cubic NdCu2In intermetallic (Fm-3m, cubic), (110) surface plane by learned potential, on a structure that it relaxed and DFT didn't -> E$_{ads}$(H) (MLIP relaxation and energy) -0.87 eV, E$_{ads}$(CH$_{3}$) from MLIP relaxation -0.06 eV, MLP-predicted E$_{ad}$ of H minus that of CH$_{3}$ on the MLP-relaxed structure -0.81 eV
TiP (titanium phosphide) (P6$_{3}$/mmc), (10$\bar{1}$0)-oriented surface by learned potential, on a structure that it relaxed and DFT didn't -> E$_{ads}$(H) (MLIP relaxation and energy) -0.35 eV, E$_{ads}$(OH) from MLIP relaxation -1.31 eV, MLP-predicted E$_{ad}$ of H minus that of OH on the MLP-relaxed structure 0.96 eV
orthorhombic SmNi4Sn intermetallic (Cmmm, orthorhombic), (010) surface plane by PET-MAD, on a structure that it relaxed and DFT didn't -> E$_{ads}$(H) (MLIP relaxation and energy) -0.75 eV, E$_{ads}$(C) (MLIP relaxation and energy) 0.75 eV, E$_{ads}$(O) (MLIP relaxation and energy) -1.37 eV
(0001) Ti$_{4}$Ni$_{2}$P$_{5}$ surface (R$\bar{3}$m) by learned potential, on a structure that it relaxed and DFT didn't -> E$_{ads}$(H) (MLIP relaxation and energy) 0.24 eV, E$_{ads}$(OH) from MLIP relaxation 0.41 eV, MLP-predicted E$_{ad}$ of H minus that of OH on the MLP-relaxed structure -0.17 eV
(001) GdCoIn$_{5}$ surface (P4/mmm) by learned potential, on a structure that it relaxed and DFT didn't -> E$_{ads}$(H) (MLIP relaxation and energy) -0.48 eV, E$_{ads}$(CH$_{3}$) from MLIP relaxation 0.06 eV, MLP-predicted E$_{ad}$ of H minus that of CH$_{3}$ on the MLP-relaxed structure -0.54 eV